Calculations on Co1 Ni1 Ru2(11$\bar{2}$0) surface in #187 (3.9 Å thick film) with PET-OMat-S (machine-learned potential) yield a surface energy per unit area of 2.67 J/m².
Calculations on Co3 Nb1(0001) surface in #166 (8.2 Å thick film) with PBEsol yield a surface energy per unit area of 2.84 J/m².
With r2SCAN+D3(BJ), we obtain for Ca2 Cu9 Sr1(100) surface in #12 (12.6 Å thick film) a surface energy per unit area of 1.29 J/m².
Calculations on Pt3 Sb2(110) surface in #72 (11.1 Å thick film) with HSE03 (remark: doubtful: it includes the strain energy of another functional's geometry) yield a surface energy per unit area of 1.40 J/m².
With LDA, we obtain for rock-salt scandium arsenide(001) surface in #225 (13.5 Å thick film) (remark: doubtful: it includes the strain energy of another functional's geometry) a surface energy per unit area of 0.91 J/m².
With PBEsol, we obtain for β-zinc molybdate(001) surface (9.7 Å thick film) a surface energy per unit area of 0.80 J/m².
With r2SCAN+SOC, we obtain for Au5 Cu1(110) surface in #123 (8.1 Å thick film) a surface energy per unit area of 1.20 J/m².
With PBEsol, we obtain for Pd5 Rh1(010) surface in #65 (17.4 Å thick film) a surface energy per unit area of 1.87 J/m².
Calculations on Li2 N2 U1(11$\bar{2}$0) surface in #164 (8.6 Å thick film) with PET-OMat-S (machine-learned potential) yield a surface energy per unit area of 1.05 J/m².
Calculations on Ni1 Pt2 Zn1(100) surface in #139 (5.8 Å thick film) with TM (remark: doubtful: it includes the strain energy of another functional's geometry) yield a surface energy per unit area of 2.39 J/m².
With r²SCAN, we obtain for Ir1 Zn8(100) surface in #139 (8.1 Å thick film) a surface energy per unit area of 1.00 J/m².
Calculations on the (100) surface of Cu2GeSSe2 in Imm2 (11.7 Å film) with HSE06 (remark: doubtful: it includes the strain energy of another functional's geometry) yield a surface energy per unit area of 0.36 J/m².
Calculations on the (110) surface of CsZnI3 in C2/m (8.2 Å film) with PBEsol yield a surface energy per unit area of 0.08 J/m².
With PET-OMat-S (machine-learned potential), we obtain for the (100) surface of HfZrCN in I-4m2 (9.2 Å film) a surface energy per unit area of 1.33 J/m².
With r²SCAN, we obtain for Cu1 Hf1 Pd1 Pt1(100) surface in #119 (5.9 Å thick film) a surface energy per unit area of 2.22 J/m².
With HSE06, we obtain for Cu2 Nb1(11$\bar{2}$0) surface in #191 (8.5 Å thick film) (remark: doubtful: it includes the strain energy of another functional's geometry) a surface energy per unit area of 2.27 J/m².